Computed values

When nitrogen-doped γ-InSe, R3m, with N substituting for 3.12% of the Se atoms (5.3×10²⁰ /cm³) (bulk layered crystal, periodic array of neutral dopants, site beside 3 In (in its layer's upper half, along z), at the undoped r2SCAN+rVV10 lattice, site symmetry 3m, no spin-orbit coupling) is calculated with r²SCAN on r²SCAN+rVV10 geometries (remark: not checked against measurements; another form is close in energy, and other methods may prefer it; its carriers are neither clearly free nor bound; the valence band edge is ill-defined), the calculated mean energy of the minority-spin impurity band in the gap (above the valence band edge) is 0.13 eV, the calculated bottom of the minority-spin impurity band in the gap (above the valence band edge) is 0.02 eV, the calculated top of the minority-spin impurity band in the gap (above the valence band edge) is 0.29 eV, the filling of the minority-spin impurity band in the gap is 2 %, the share on N of the minority-spin impurity band in the gap is 36 % and the share on N's neighbors of the minority-spin impurity band in the gap is 9 %.

We ran TASK on r²SCAN geometries on 4H-SiC (P63mc) with Tl on 6.25% of the Si sites (3.0×10²¹ cm⁻³) (periodic array of neutral dopants, site beside 4 C (hexagonal), at the undoped r2SCAN lattice, site symmetry 3m, no spin-orbit coupling) (remark: not checked against measurements; another form is close in energy, and other methods may prefer it; its carriers are neither clearly free nor bound; the valence band edge is ill-defined) and found that its calculated mean energy of the minority-spin impurity band in the gap (above the valence band edge) is 0.56 eV, its calculated bottom of the minority-spin impurity band in the gap (above the valence band edge) is -0.12 eV, its calculated top of the minority-spin impurity band in the gap (above the valence band edge) is 0.97 eV, its filling of the minority-spin impurity band in the gap is 39 %, its share on Tl of the minority-spin impurity band in the gap is 22 % and its share on Tl's neighbors of the minority-spin impurity band in the gap is 54 %.